First-principles data

- Ti4VH10 (I4/m): r²SCAN real part of the dielectric function at 633 nm -3.6, dielectric loss factor ε″ at 633 nm wavelength 18
- Sc3GaO (C2/m): r²SCAN dNN(Sc–O) 2.05 Å, dNN(Sc–Ga) 2.82 Å
- RbRhSeS (R3m): r²SCAN m* of holes parallel to the (001) plane 1.0 m_e, hole effective mass along the c axis 2.2 m_e
- Sr2CrO4 (P2_1/c): r2SCAN+U electric field gradient (EFG) Vzz at chromium nuclei 1.54 ×10²¹ V/m², electric field gradient asymmetry η at the chromium nucleus 0.55, Cr NQCC (absolute value) 5.60 MHz, maximum chromium nuclear quadrupole resonance (NQR) frequency 2.94 MHz
- La2ZnSi (Imm2): r²SCAN E_form -0.5 eV atom⁻¹
- CuAgZn4 (P4/mmm): r²SCAN elastic stiffness constant C11 131 GPa, elastic stiffness constant C12 97.9 GPa, elastic stiffness constant C13 110 GPa, elastic stiffness constant C33 110 GPa, elastic stiffness constant C44 78.9 GPa, elastic stiffness constant C66 75.5 GPa
- PbBAsS4 (P21): r2SCAN + spin-orbit coupling valence-band spin splitting 14 meV, CB spin splitting 110 meV
- HfHSeBr (R3m): r2SCAN + spin-orbit coupling r2SCAN gap with SOC 2.05 eV
- tetragonal potassium trifluorochromate(II): r2SCAN+U E(VB) − E(VB−1) in the spin channel of the valence-band maximum 0.08 eV
- Rb2CuFeSe4 (Fddd): r2SCAN+rVV10 Drude plasma frequency 1.25 eV, root-mean-square Fermi velocity 2.76 ×10⁵ m/s, interconnect figure of merit ρλ 92.5 ×10⁻¹⁶ Ω m², smallest intraband plasma frequency 1.18 eV, ωp,max 1.30 eV, product of resistivity and electron mean free path along the most favourable axis 83.2 ×10⁻¹⁶ Ω m²
- Na4MnPu3S8 (R-3m): r²SCAN local magnetic moment on Mn -4.44 μ_B, local magnetic moment on Pu 4.48 μ_B
- SrScMg2 (P4/mmm): r²SCAN avg. Bader charge (Sr) 1.11 e, avg. Bader charge (Sc) 0.74 e, avg. Bader charge (Mg) -0.93 e